DFT results

r2SCAN gives Y2Ni2Cu3 in C2/m a density of states N(E) averaged over approximately EF ± 0.2 eV of 0.538 states/eV per atom.

DD-r2SCANH gives a Hf dopant on a Zr site in ZrMo2O8 (zirconium molybdate) in C2/m (substituted fraction x = 1/4) (remark: doubtful: the cells may differ in a second way, such as a distortion that only some of them made, so their differences needn't come from the stated change) a theoretical maximum gap around the Fermi energy of 5.618 eV and a theoretical E_LUMO − E_HOMO of 5.618 eV.

r2SCAN gives a neutral La vacancy defect in LaSc2Ga2 in I4/mmm (simulation box of 25 atoms) an average outward breathing displacement of the defect's nearest neighbours of 0.026 angstrom and a largest displacement of a host atom of 0.070 angstrom.

PBEsol predicts that a Ge dopant on an In site (site 2 of 4) in HgIn4P4S in R3m (substituted fraction x = 1/16) has a ΔE_sub of 0.92 eV.

r2SCAN gives Ag3Cu4 in R3 a density of states N(E) averaged over approximately EF ± 0.4 eV of 0.276 states/eV per atom.

rev-vdW-DF2 gives the (001) face of CdHfF6 in Fm-3m (d_slab = 4.2 Å) (remark: doubtful: it includes the strain energy of another functional's geometry) a surface energy γ of 0.38 J/m^2.

DD-RSH-CAM gives Al2SnWO8 in Cm a theoretical maximum gap around the Fermi energy of 5.057 eV and a theoretical E_LUMO − E_HOMO of 5.057 eV.

r2SCAN predicts that Ni5PdSi3 in Amm2 has a compression modulus of 183 GPa.

BEEF-vdW gives a neutral Pt vacancy (site 3 of 5) in MoCrPt14 in P4/mmm (32-atom cell) a density of states N(E) averaged over approximately EF ± 0.4 eV of 1.210 states/eV per atom, a spin polarisation in the vicinity of the Fermi level of 13.34 % and a highest spin magnetic moment among all atomic sites of 2.797 μ_B.

r2SCAN+D3(BJ) predicts that the (11-20) face of MgZn2O3 in P-3m1 (d_slab = 7.5 Å) has a valence band maximum below the vacuum level of 4.91 eV.

PBEsol gives MnFeSi2 in Fm-3m a unit-cell edge length a of 5.495 angstrom.

r2SCAN predicts that the (100) surface of Y2MnAsO8 in I-4m2 (10.6 Å film) has a CBM depth below vacuum of 5.16 eV.

r2SCAN gives an isolated sheet of HfTeSe4 in C2/m (layer number N = 1) (remark: doubtful) an average electron effective mass of 0.17 m₀.

r2SCAN+D3(BJ) predicts that an As dopant on a S site (next to 3 Mo) in TiMo3S2Se6 in Cm (substituted fraction x = 1/4) has a density of states N(E) averaged over approximately EF ± 0.4 eV of 0.415 states/eV per atom.

MGGAC gives an isolated sheet of ordered GaTe0.5S0.5 in C2/m (2 layers thick) a valence band maximum below the vacuum level of 5.86 eV.

PBEsol+SOC gives CsUTiTe5 in Pmma a magnetic moment of 0.17 μB per atom.

r2SCAN+SOC predicts that a neutral Pb interstitial in ordered PbSn2Se2.5Te0.5 in P3m1 (36-site supercell, all Δμ = 0 relative to the elemental phases) (remark: doubtful: it includes the strain energy of another functional's geometry) has a defect formation enthalpy ΔHf of 1.88 eV.

r2SCAN predicts that VAlO3 in P2_1/m (remark: not the ground state) has a volume of 10.8 Å³ per atom.

PET-OMAD-S (machine-learned potential) predicts that Be2Zn5Hg3Te10 in Pm has an aggregate shear-wave velocity VS of 1.732 km/s and a Debye temperature from elastic wave velocities of 188.8 K.

SevenNet-l3i5 (machine-learned potential) gives Ta3Nb4 in I4/mmm a stiffness matrix element C44 of 3.32 GPa, a VRH Poisson's ratio of 0.471, a longitudinal acoustic velocity (polycrystalline average) of 4.114 km/s, an aggregate shear-wave velocity VS of 0.963 km/s and a Debye temperature from elastic wave velocities of 124.3 K.

HSE06 gives the (100) surface of SrRuGe3 in I4mm (8.9 Å film) a density of states N(E) averaged over approximately EF ± 0.2 eV of 0.525 states/eV per atom.

r2SCAN predicts that a Li dopant on a Cu site in La2Pd3CuAl4 in P-4m2 (substituted fraction x = 1/4) has a unit-cell edge length a of 4.423 angstrom, a cell length c of 10.05 angstrom, an avg. dopant–NN distance (4 neighbors) of 2.693 angstrom and a ΔV_atom/V_atom of 0.650 %.

PET-MAD-S 1.6 (machine-learned potential) predicts that MoIr5RhGa in Pmmm has an aggregate shear-wave velocity VS of 2.873 km/s and a Debye temperature from elastic wave velocities of 392.6 K.

HSE06 gives the (110) face of CsCl-type VRu (d_slab = 12.6 Å) a theoretical electronic band gap of 0.00 eV. In experiments on bulk VRu (CsCl type, Pm-3m), the band gap is 0 eV (a metal, no gap).

r2SCAN predicts that a Cu dopant on a Ge site in a sheet of Ge2AlTaO6 (substituted fraction x = 1/6) has a total spin magnetic moment of the cell of 1 μ_B and a highest spin magnetic moment among all atomic sites of 0.503 μ_B.

HSE06 gives ZnInAsTe in R3m a unit-cell edge length a of 4.332 angstrom, a cell length c of 21.27 angstrom, a calculated density of 5.516 g/cc, a ⟨dNN⟩ of 2.554 angstrom and a shortest interatomic contact of 2.453 angstrom.

PET-OMat-S (machine-learned potential) predicts that the (010) face of Ti2Al in Pnma (d_slab = 9.0 Å) has a surface energy γ of 1.73 J/m^2.

PBEsol gives RbNa2TaSe4 in I-42m a unit-cell edge length a of 7.530 angstrom and a cell length c of 8.753 angstrom.

PBEsol predicts that NaHgSe in C2/m (remark: doubtful: it relaxed to a cell whose proportions differ from the given one's by over 8%) has a wavenumber of the lowest-lying optical phonon at the Brillouin zone centre (negative if imaginary) of 41.01 cm^-1.

r2SCAN gives HfZrMoO6 in Cm a mean Zr–neighbor distance (7 nearest neighbors) of 2.163 angstrom and a mean Hf–neighbor distance (7 nearest neighbors) of 2.144 angstrom.

r2SCAN predicts that La3Cu in P4/mmm has an enthalpy of formation of -0.04 eV atom⁻¹.

HSEsol gives the (100) surface of BiPO4 in Cmcm (10.5 Å film) a theoretical min. direct gap of 4.837 eV.